DFT results

N<sub>2</sub>ScV in R-3m by PBEsol → elastic stiffness coefficient c<sub>13</sub> 159.3 GPa, elastic stiffness coefficient c<sub>33</sub> 522.3 GPa, elastic stiffness coefficient c<sub>44</sub> 208.2 GPa, unscreened plasma energy averaged over polarisation directions 4.197 eV, free-carrier plasma energy in the ab plane 4.562 eV, Drude plasma energy ħω_p along the c axis 3.352 eV
Ag<sub>2</sub>I<sub>4</sub>Zn in I-4 by GFN1-xTB (tight binding) → elastic stiffness coefficient c<sub>13</sub> 8.64 GPa, elastic stiffness coefficient c<sub>33</sub> 16.91 GPa, elastic stiffness coefficient c<sub>44</sub> 8.19 GPa, Poisson's ratio from the Hill-averaged bulk and shear moduli 0.264, aggregate compressional wave velocity V<sub>P</sub> 2.081 km/s, polycrystalline shear wave velocity 1.179 km/s